Calculations on Ir2CoAl (space group P-3m1) with DFT (PBE) yield a unit-cell parameter a of 2.761 Å and a lattice constant c of 8.258 Å. Calculations on tetragonal ordered PtNiSi0.5Ge1.5 (space group I4mm) with DFT (PBE) (remark: doubtful: it includes the strain energy of another functional's geometry) yield an excess enthalpy over a mechanical mixture of P4mm PtNiSi2 and P4mm PtNiGe2 of 11.16 meV per atom. Calculations on monoclinic HfTaPd2Si4 (space group Pm) (at a (100) biaxial strain of -1%, indices referred to the ordered structure's axes) with DFT (PBE) yield an average DOS within approximately ±0.4 eV of the Fermi level of 0.379 states/eV per atom. With PET-OMAD-S (machine-learned potential), we obtain for rhombohedral ordered SnS0.2Se0.8 (space group R-3m) an average volume per atom of 25.7 Å3/atom. Calculations on a sheet of Hf4S4Te3Se with DFT (r2SCAN) yield an IP of 5.12 eV. Calculations on a (110)-oriented monoclinic MgV2O6 surface (space group C2/m) (9.8 Å thin film) with DFT (PBEsol) yield a surface energy per unit area of 0.58 J/m^2. With PBE+D3(BJ), we obtain for rhombohedral TiCrI6 (space group R3) a net magnetization of 0.50 μ_B/atom. Calculations on a (001)-oriented pyrite-type RuS2 surface (space group Pa-3) (5.6 Å thin film) with SevenNet-0 (machine-learned potential) yield a surface energy per unit area of 0.53 J/m^2. Calculations on a neutral native Al interstitial in rhombohedral ordered AlTe0.5Se0.5 (space group R3m) (calculated in a cell of 52 atoms) with DFT (LDA) yield a calculated max. energy gap near E_F of 0.636 eV and a calculated energy separation between the highest filled and lowest empty states of 0.000 eV. With r2SCAN+rVV10, we obtain for a two-dimensional (2D) nanosheet of ordered BiSbSe0.5S0.5Te2 a mixing enthalpy ΔH_mix with respect to BiSbSeTe2 and BiSbSTe2 in the same 2D structure of 0.262 meV per atom. Calculations on monoclinic ordered Cd0.2Mg0.3Zn0.5Te (space group Pm) with DFT (LDA) yield a calculated E_g of 1.00 eV. Calculations on tetragonal MgHg2 (space group I4/mmm) with DFT (PBE) yield a unit-cell parameter a of 3.910 Å, a lattice constant c of 8.955 Å, a density ρ of 10.32 g/cm^3, an average distance from each atom to its closest neighbor of 2.985 Å and a shortest interatomic distance of 2.985 Å. Experiment gives MgHg2 (I4/mmm) a = 3.83, c = 8.781 Å (C11b). With LAK, we obtain for triclinic ordered Ta0.5Nb0.5WSi4 (space group P-1) an average DOS within approximately ±0.4 eV of the Fermi level of 0.225 states/eV per atom. Calculations on a neutral Au vacancy in AuIn2 (space group Fm-3m) (24-atom cell) with DFT (PBEsol) yield an average DOS within approximately ±0.4 eV of the Fermi level of 0.349 states/eV per atom. With PBE+D3(BJ), we obtain for a neutral Al-on-As antisite (next to 1 Al and 3 In) in orthorhombic ordered In0.5Al0.5As (space group Ima2) (calculated in a cell of 32 atoms) (remark: doubtful: the moment doesn't fit the electron count, so bands are partly filled on this k-mesh) a net μ_spin per cell of 0.584 μ_B and a highest spin moment of any atom of 0.175 μ_B. Calculations on the (10-11) surface of hcp Y (space group P63/mmc) (8.2 Å film) with WC yield an average DOS within approximately ±0.2 eV of the Fermi level of 2.202 states/eV per atom.